Hg4Zn3Se2Te5 in R3m was studied in BEEF-vdW, where its cell volume per atom equals 32.9 Å3/atom.